Simulation summary

When I on the C site in β-carborundum (1×10²⁰ cm⁻³ of defects in the +1 charge state, neglecting phonon-carrier scattering) is calculated with r2SCAN + T-matrix and Boltzmann transport (remark: this method missed its lab check on dopants that give free carriers; the defect's scattering is probably a little low; may not be converged in the phonon mesh), the κ_lat at 300 K with the defect modeled as a pure force-constant perturbation is 261 W/(m·K).